The 24 Ga atoms in amorphous InGaZnO4 (quenched sample no. 2, free of defects) was studied in DFT-r2SCAN (remark: such values missed their lab check; a learned potential made the glass), where its average magnitude of the ⁷¹Ga quadrupole coupling constant C_Q over all Ga atoms equals 17.9 MHz, its mean absolute ⁷¹Ga quadrupolar coupling constant C_Q over the 17 sites coordinated by 4 O atoms equals 18.1 MHz and its mean absolute ⁷¹Ga quadrupolar coupling constant C_Q over the 7 sites coordinated by 5 O atoms equals 17.4 MHz. The 36 Ga atoms in amorphous mixed oxide of indium, gallium and zinc in the atomic proportions 1:3:2 (quenched sample no. 5, free of defects) was studied in LAK on r2SCAN geometries (remark: such values missed their lab check; a learned potential made the glass), where its average magnitude of the ⁷¹Ga quadrupole coupling constant C_Q over all Ga atoms equals 14.9 MHz, its mean absolute ⁷¹Ga quadrupolar coupling constant C_Q over the 28 sites coordinated by 4 O atoms equals 15.5 MHz and its mean absolute ⁷¹Ga quadrupolar coupling constant C_Q over the 7 sites coordinated by 5 O atoms equals 13.2 MHz.